When CuAuPt4(101) in P4/mmm, #123 (slab thickness = 10.7 Å) is calculated with r²SCAN+SOC, the computed band gap is 0.00 eV.

We ran vdW-DF3-opt1 on MgB in R-3m, #166 and found that its computed band gap is 0.00 eV.

When Ca6Ba(11-20) in R-3, #148 (slab thickness = 8.2 Å) is calculated with MS-PBEl, the computed band gap is 0.00 eV.

When In6BiSb2Se3 in C2/m is calculated with WC, the computed band gap is 0.00 eV.

We ran r²SCAN+SOC on InPd2La3Mg3 in P-62m, #189 and found that its computed band gap is 0.00 eV.

When Al2CoFe4 in R-3m, #166 is calculated with HISS, the computed band gap is 0.00 eV.

We ran DFT (r2SCAN) on the (001) surface plane of tin monosulfide (SnS) in P4/nmm, #129 (slab thickness = 11.8 Å) and found that its computed band gap is 1.28 eV. In experiments on bulk SnS (orthorhombic, Pnma), the band gap is 1.09 eV (300 K).

When Ni6Zr3Hf in Cm, #8 is calculated with hybrid DFT (HSE06), the computed band gap is 0.00 eV.

We ran DD-PBE0 on GaGe3C3N in Pm, #6 and found that its computed band gap is 2.91 eV.

We ran PBE0 on Cd3ZnBe4S2Te6 in Fmm2, #42 and found that its computed band gap is 2.68 eV.

We ran HSEsol on V3Ti(001) in Cmcm, #63 (slab thickness = 4.2 Å) and found that its computed band gap is 0.00 eV.

We ran hybrid DFT (HSE06) on InCaO2Cl(100) in C2/m, #12 (slab thickness = 16.2 Å) and found that its computed band gap is 3.35 eV.

We ran optPBE-vdW on Sn3Ni(10-10) in P63/m, #176 (slab thickness = 12.2 Å) and found that its computed band gap is 0.00 eV.

When Al2ScYN4(11-20) in R3m, #160 (slab thickness = 7.8 Å) is calculated with HISS, the computed band gap is 2.58 eV.

When ZnAuLaCa(110) in F-43m, #216 (slab thickness = 7.7 Å) is calculated with HISS+SOC, the computed band gap is 0.00 eV.

When Zn2Ni3Hf(10-10) in P-3m1, #164 (slab thickness = 3.6 Å) is calculated with hybrid DFT (HSE06), the computed band gap is 0.00 eV.

We ran WC on AgCo3(11-20) in P-6m2, #187 (slab thickness = 3.9 Å) and found that its computed band gap is 0.00 eV.

When InSbS in Pm is calculated with TPSSh, the computed band gap is 1.42 eV.

We ran DFT (r2SCAN) on Ni2Co4Ir(11-20) in R3m, #160 (slab thickness = 6.3 Å) and found that its computed band gap is 0.00 eV.

We ran r²SCANh on Cs2Mg2KTlTe4 in Cm and found that its computed band gap is 2.50 eV.

When the (101) surface of IrNiSn4 in P4/mmm (10.9 Å film) is calculated with hybrid DFT (HSE06), the computed band gap is 0.00 eV.

When CoCr2B2(101) in P4/mbm, #127 (slab thickness = 9.1 Å) is calculated with hybrid DFT (HSE06), the computed band gap is 0.00 eV.

When Cu8Ag in C2/m, #12 is calculated with DFT (r2SCAN), the computed band gap is 0.00 eV.

When SnCuPt4(100) in C2/m, #12 (slab thickness = 8.8 Å) is calculated with hybrid DFT (HSE06), the computed band gap is 0.00 eV.

When the (100) surface of YZnNiGe2 in I-4m2 (8.0 Å film) is calculated with hybrid DFT (HSE06), the computed band gap is 0.00 eV.

When HgCaO2(11-20) in R-3m, #166 (slab thickness = 7.1 Å) is calculated with MVS, the computed band gap is 2.98 eV.

We ran r²SCAN+SOC on AuSrP(100) in I-4m2, #119 (slab thickness = 8.6 Å) and found that its computed band gap is 0.00 eV.

When a (100) surface slab of Zn2BaSb2 (~13 Å thick, indexed on the ordered crystal's axes, outermost Zn replaced by Cd) is calculated with hybrid DFT (HSE06), the computed band gap is 0.00 eV.

When the (100) surface plane of dicopper tin trisulfide (Cu2SnS3) in Cmc21, #36 (slab thickness = 11.4 Å) is calculated with DFT (r2SCAN), the computed band gap is 0.52 eV.

When the (101) surface plane of cobalt digermanide (CoGe2) in I4/mcm, #140 (slab thickness = 9.4 Å) is calculated with MS-PBEl, the computed band gap is 0.00 eV. Experimentally, bulk CoGe2 (phase not stated) has a band gap of 0 eV (metallic, no gap).

We ran HISS on HgCd4SeTe4(010) in Cm, #8 (slab thickness = 9.1 Å) and found that its computed band gap is 2.25 eV.

When ScGeO(100) in P4/nmm, #129 (slab thickness = 3.7 Å) is calculated with DFT (r2SCAN), the computed band gap is 0.00 eV.